We ran r2SCAN+rVV10 on a film of PrPt2(110) on Si(110) and found that its shortest interatomic distance across the interface is 2.32 Å and its interfacial dipole shift is -1.55 eV.

We ran r2SCAN+rVV10 on a film of VTc(110) on tetragonal HfO2(100) and found that its shortest interatomic distance across the interface is 2.02 Å and its interfacial dipole shift is 2.54 eV.

We ran r2SCAN+rVV10 on a film of ScSb(100) on NaBr(100), coincidence cell 2 and found that its shortest interatomic distance across the interface is 2.95 Å and its interfacial dipole shift is 0.576 eV.

When a film of Ru(0001) on BP(110) is calculated with r2SCAN+rVV10, the shortest interatomic distance across the interface is 2.12 Å and the interfacial dipole shift is -0.129 eV.

We ran r2SCAN+rVV10 on a film of NbPd3(112) on SnO2(101) and found that its shortest interatomic distance across the interface is 1.89 Å and its interfacial dipole shift is -1.08 eV.

We ran r2SCAN+rVV10 on P63/mmc Ti(0001) on P21/c Ba2TiO4(10-1) and found that its shortest interatomic distance across the interface is 1.98 Å and its interfacial dipole shift is 3.05 eV.

When a film of tetragonal MoO2(001) on CaO(100) is calculated with r2SCAN+rVV10, the shortest interatomic distance across the interface is 2.12 Å and the interfacial dipole shift is 2.23 eV.

When Fm-3m Al(100) on Pnma SrHfO3(001), fit 4 is calculated with r2SCAN+rVV10, the shortest interatomic distance across the interface is 1.81 Å and the interfacial dipole shift is 1.96 eV.

When a film of Pt(100) on NaCl(100) is calculated with r2SCAN+rVV10, the shortest interatomic distance across the interface is 2.58 Å and the interfacial dipole shift is 2.55 eV.

We ran r2SCAN+rVV10 on a film of KF(100) on Bi2SiO5(100) and found that its shortest interatomic distance across the interface is 2.30 Å and its interfacial dipole shift is -2.89 eV.

When a film of HoHg(110) on NbBO4(110) is calculated with r2SCAN+rVV10, the shortest interatomic distance across the interface is 2.15 Å.

When Fm-3m Au(100) on Fm-3m HgF2(100), fit 4 is calculated with r2SCAN+rVV10, the shortest interatomic distance across the interface is 2.20 Å and the interfacial dipole shift is -2.41 eV.

We ran r2SCAN+rVV10 on a film of In(110) on AlN(10-10), coincidence cell 2 and found that its shortest interatomic distance across the interface is 2.26 Å and its interfacial dipole shift is 0.212 eV.

We ran r2SCAN+rVV10 on a film of NbAs(001) on BaSnO3(110) and found that its shortest interatomic distance across the interface is 1.83 Å and its interfacial dipole shift is -0.165 eV.

When a film of LaZn5(10-10) on MgBr2(0001) is calculated with r2SCAN+rVV10, the shortest interatomic distance across the interface is 3.11 Å and the interfacial dipole shift is 0.581 eV.

We ran r2SCAN+rVV10 on a film of ScSb(100) on Sr2Ge(001) and found that its shortest interatomic distance across the interface is 2.85 Å and its interfacial dipole shift is 1.75 eV.